First-principles data

GW (G0W0@PBEsol) run on Cd2ZnSe2Te (Imm2, orthorhombic) finished: calculated electronic band gap = 1.08 eV
BLYP run on Mg2PN3 (Cmc21), -1% uniaxial strain along [001] finished: strain energy per atom = 0.547 meV per atom, σ (uniaxial, tension positive) = -1.438 GPa
DFT (r2SCAN) run on BaCaBiAsO6 (R3) finished: hole effective mass mh* harmonically averaged over directions = 1.259 m_0
DFT (PBEsol) run on IrRh (P-6m2, hexagonal) finished: elastic modulus C13 = 227.8 GPa, elastic modulus C33 = 584.9 GPa, elastic modulus C44 = 98.42 GPa, VRH Poisson's ratio = 0.318, polycrystalline longitudinal sound velocity = 5.473 km/s, transverse sound velocity vt of the polycrystalline aggregate = 2.826 km/s